First-principles data

Within MACE-MPA-0+D3(BJ) (machine-learned potential), InAlTe2 (P-6m2) is found to have a bulk modulus of 24 GPa.
MnCo3 (Pmmm) was studied in PET-OMat-S (machine-learned potential), where its bulk modulus equals 103 GPa.
Within DFT-LDA, LuN (Fm-3m) is found to have a bulk modulus of 209 GPa.
Within GGA-PBE, Hg2ZnCdTe4 (I-42m) is found to have a bulk modulus of 43 GPa.
Within PET-MAD-S 1.6 (machine-learned potential), Li5CdAg6Sn4 (Fmm2) is found to have a bulk modulus of 54 GPa.
Mg2Bi3SbO12 (Cmm2) was studied in SevenNet-l3i5 (machine-learned potential), where its bulk modulus equals 121 GPa.
Within WC, Si3Ge2Sn (P3m1) is found to have a bulk modulus of 72 GPa.
Within AM05, Se3S (Im-3m) is found to have a bulk modulus of 82 GPa.
Within MACE-MPA-0 (machine-learned potential), BeNi3Al2 (Cmmm) is found to have a bulk modulus of 173 GPa.
Within SevenNet-l3i5 (machine-learned potential), Be2ZnCdSe3Te (Pmm2) is found to have a bulk modulus of 54 GPa.
Within GGA-PBE, Ca2Mg4As3N (Cm) is found to have a bulk modulus of 48 GPa.
Within SevenNet-l3i5 (machine-learned potential), HfNbC2 (Pmmn) is found to have a bulk modulus of 265 GPa.
CsYCdN2 (P-4m2) was studied in GGA-PBEsol, where its bulk modulus equals 44 GPa.
Hf2ZrTi2S10 (C2) was studied in MACE-MPA-0+D3(BJ) (machine-learned potential), where its bulk modulus equals 44 GPa.
ZnSnCTe (R3m) was studied in MACE-MPA-0 (machine-learned potential), where its bulk modulus equals 57 GPa.
Within BLYP, Zn2SO (P-4m2) (remark: doubtful: the differences between the cells may be largely numerical noise or rounding) is found to have a bulk modulus of 84 GPa.
ScInN2 (P3m1) was studied in MACE-MPA-0+D3(BJ) (machine-learned potential), where its bulk modulus equals 117 GPa.
Within PET-OMat-S+D3(BJ) (machine-learned potential), Hf2N2ClBr (R3m) is found to have a bulk modulus of 48 GPa.
Within GFN1-xTB (tight binding), Si4SnGe3 (P-43m) is found to have a bulk modulus of 76 GPa.
Within PET-OMat-S (machine-learned potential), CoNi2Fe (P4/mmm) is found to have a bulk modulus of 188 GPa.
Within PET-OMAD-S (machine-learned potential), SnSi5C4Ge2 (P3m1) is found to have a bulk modulus of 130 GPa.
Within PET-MAD-S 1.6 (machine-learned potential), SnGeSi6 (Cm) is found to have a bulk modulus of 78 GPa.
Zn4S3Te (P3m1) was studied in GGA-PBEsol, where its bulk modulus equals 68 GPa.
Cs2Li2Br3Cl (P4mm) was studied in r²SCAN, where its bulk modulus equals 17 GPa.
CaZn2AsSb (P3m1) was studied in GGA-PBEsol, where its bulk modulus equals 58 GPa.
Within PET-OMAD-S (machine-learned potential), Pd2Pt2Cd8Mg3Zn (Fmm2) is found to have a bulk modulus of 98 GPa.
Pt5Au3 (I4/mmm) was studied in PET-OMAD-S (machine-learned potential), where its bulk modulus equals 231 GPa.
Within SevenNet-l3i5+D3(BJ) (machine-learned potential), InGaS3 (R32) is found to have a bulk modulus of 85 GPa.
Within PET-OMat-S (machine-learned potential), Ga2AlP2As (Imm2) is found to have a bulk modulus of 72 GPa.
In2SeS (Pmn21) was studied in PET-OMat-S (machine-learned potential), where its bulk modulus equals 17 GPa.
Within DFT-LDA, Sn2GeSi5 (Amm2) is found to have a bulk modulus of 77 GPa.
half-Heusler ScAuSn (F-43m) was studied in PET-OMat-S (machine-learned potential), where its bulk modulus equals 87 GPa.